Hf2TeS6 in #12 | HSE06 + spin-orbit coupling | undoped conductivity over relaxation time (best conducting, 900 K) 0.00044 ×10¹⁸ per Ω m s | undoped conductivity over relaxation time (second, 900 K) 0.00023 ×10¹⁸ per Ω m s | undoped conductivity over relaxation time (third, 900 K) 4.9e-05 ×10¹⁸ per Ω m s
SrPtGe in P213 | r²SCAN + spin-orbit coupling (remark: The undoped crystal's own electrons and holes change the coefficient by 10 μV/K or more up to 10²¹ per cm³ at 300 K, up to 10²¹ at 600 K and up to 10²¹ at 900 K, and the second set's often at heavier doping and lower temperature too. Those values hang on the overlap, and on giving electrons and holes the same relaxation time. HSE06 gives these bands no gap) | undoped conductivity over relaxation time (300 K) 140 ×10¹⁸ per Ω m s | undoped conductivity over relaxation time (600 K) 140 ×10¹⁸ per Ω m s | undoped conductivity over relaxation time (900 K) 140 ×10¹⁸ per Ω m s